DFT results

Experiment gives BaZr2F10 (β) a density of 4.35 g/cm³. monoclinic BaZr2F10 (C2/c, #15) was studied in r2SCAN meta-GGA, where its density equals 4.24 g/cm³, its energy above competing phases equals 14 meV/atom and its cohesive energy equals 5.82 eV/atom. tetragonal SrBePF (P4/nmm, #129) was studied in r2SCAN meta-GGA, where its density equals 3.73 g/cm³, its energy above competing phases equals -18 meV/atom and its cohesive energy equals 4.60 eV/atom.